Simulation summary

Task: estimate the r2SCAN+rVV10 result for the (100) face of NaMg2AlS4 (I-42m) (9.0 Å thin film).
Answer: surface energy γ 0.92 J m⁻²

Task: estimate the r²SCAN result for the (010) face of InGaAl2P2Sb2 (Cm) (10.4 Å thin film).
Answer: surface energy γ 0.46 J m⁻²

Task: estimate the MACE-MPA-0 (machine-learned potential) result for the (110) face of FeRhPd (P4/nmm) (5.7 Å thin film).
Answer: surface energy γ 1.87 J m⁻²

Q: What does r²SCAN give for the (11-20) face of Sc2HfIr2 (P-3m1) (8.9 Å thin film)?
A: The surface energy γ is 1.81 J m⁻².